Computed values

PET-MAD-S 1.6 (machine-learned potential) run on tetragonal BaHAt [P4/nmm] finished: heat of formation = -1.4 eV per atom
PBEsol run on trigonal CrWCN [P3m1] finished: heat of formation = -0.4 eV per atom
r²SCAN run on monoclinic Lu2V3O8 [C2/m] finished: heat of formation = -3.2 eV per atom
PBEsol run on Mg3Au [P63cm] finished: heat of formation = -0.4 eV per atom
r²SCAN run on monoclinic tungsten dichloride dioxide [Cc] (remark: doubtful: it includes the strain energy of another functional's geometry) finished: heat of formation = -1.8 eV per atom; vs expt.: WO2Cl2 (phase not stated): formation enthalpy = -187.2 kcal/mol
LAK run on tetragonal NbW4Si10 [I4/mmm] (remark: doubtful: it includes the strain energy of another functional's geometry) finished: heat of formation = -0.2 eV per atom
LDA run on orthorhombic SrGa2Al [Pnma] (remark: doubtful: it includes the strain energy of another functional's geometry) finished: heat of formation = -0.4 eV per atom
PBEsol run on tetragonal YScSb [P4/nmm] finished: heat of formation = -0.9 eV per atom
rVV10 run on monoclinic ordered HfTe1.5Se1.5 [Pm] finished: heat of formation = -0.8 eV per atom
PET-OMat-S (machine-learned potential) run on triclinic CoPd2Ge5Sb3 [P1] finished: heat of formation = -0.1 eV per atom
LDA run on monoclinic Hf4S [P2/c] (remark: doubtful: it includes the strain energy of another functional's geometry) finished: heat of formation = -0.6 eV per atom
HSE06+D3(BJ) run on monoclinic TaPdTe2 [P2_1/c], ultrathin sheet, 1 layer thick (remark: doubtful: it includes the strain energy of another functional's geometry) finished: heat of formation = -0.3 eV per atom
LDA run on monoclinic ordered SrZnIn1.5Ga1.5 [C2] (remark: doubtful: it includes the strain energy of another functional's geometry) finished: heat of formation = -0.4 eV per atom
PET-OMat-S (machine-learned potential) run on La2Zn7Ag [Amm2] finished: heat of formation = -0.3 eV per atom
TPSS run on Ba2As3P3 [Cm] (remark: doubtful: it includes the strain energy of another functional's geometry) finished: heat of formation = -0.7 eV per atom
SCAN run on monoclinic Mg6SSe5 [C2/m] (remark: doubtful: it includes the strain energy of another functional's geometry) finished: heat of formation = -1.5 eV per atom